According to rVV10, a 2D form of monoclinic SnPtO₄ (space group C2/m) (3 layers) has a mean electron mass of 1.77 electron masses.
At the SOGGA level, Ag substituting for Pt (next to 1 Mg and 11 Pt) in MgPt8 (space group I4/mmm) (1 in 24) shows a density of states within about 0.4 eV of the Fermi level of 1.034 states/eV per atom.
At the DFT-r2SCAN level, a Li_Ru center in rhombohedral Ba₂LaRuO₆ (space group R-3) (1 in 4) (remark: not the ground state; doubtful: the moment doesn't fit the electron count, so bands are partly filled on this k-mesh) shows a calculated gap between filled and empty levels of 0.000 eV.
At the DFT-r2SCAN level, the (10-11) surface of Co2AgSn4 (space group R-3m) (7.1 Å film) shows a surface energy of 0.92 J/m².
According to DFT-r2SCAN, orthorhombic SrLa₅Au₆ (space group Cmmm) has a density of states within about 0.4 eV of the Fermi level of 0.777 states/eV per atom.
According to DFT-PBEsol, orthorhombic MnFe₂Co₂ (space group Fmmm) has a lowest optical phonon at the zone centre (negative if imaginary) of -55.06 cm⁻¹.
At the PET-OMat-S (machine-learned potential) level, a Fe_Ni center in tetragonal IrRhNi₂Al₄ (space group P4/mmm) (1 in 8) shows a substitution energy of 0.44 eV.
At the rVV10 level, hexagonal Li₂ZnSi (0001) (space group P6₃/mmc) (12.2 Å film) shows a density of states within about 0.2 eV of the Fermi level of 0.089 states/eV per atom.